Computed values

PBEsol predicts that a (100)-oriented B19 RhMo surface (6.6 Å thick film) has a theoretical bandgap of 0.0 eV. In experiments on bulk RhMo (phase not stated), the band gap is 0 eV (a metal, no gap). TPSSh predicts that Mg2ZrTiO6 (P21/c) has a theoretical bandgap of 4.0 eV. HISS+SOC gives zircon lutetium vanadate a theoretical bandgap of 5.3 eV. As measured, it has a band gap of 3.8 eV (single crystal). PBEsol gives a (100)-oriented AgAuSc surface (P4/nmm) (5.3 Å thick film) a theoretical bandgap of 0.0 eV. r2SCAN predicts that a film with its surfaces parallel to the (010) planes of Ir$_5$Mn (about 11 Å thick, with cobalt in place of the outermost iridium) has a theoretical bandgap of 0.0 eV. r2SCAN predicts that a (11-20)-oriented ordered Mg$_{0.5}$Cd$_{0.5}$S$_{0.5}$Te$_{0.5}$ surface (R3m) (10.8 Å thick film) has a theoretical bandgap of 1.9 eV. HSE06 gives BiInTe$_2$ (R3m) a theoretical bandgap of 0.5 eV. HISS predicts that Al$_6$Ni$_3$Cu (Amm2) has a theoretical bandgap of 0.0 eV.